| compound | space group | system | method | result |
|---|---|---|---|---|
| Na3TaSe4 | I-42m, tetragonal | - | DFT (LDA) | electron effective mass 1.37 m_e |
| Co3NiSi8 | Pm-3m, cubic | +4.5% isotropic strain within the (110) plane | WC | volume 13.3 Å³/atom |
| TaZrMo4 | F-43m, cubic | - | MACE-MPA-0 (machine-learned potential) | bulk modulus 204 GPa |
| MgHg2Se2Te | Imm2, orthorhombic | - | PET-OMat-S (machine-learned potential) | bulk modulus 38 GPa |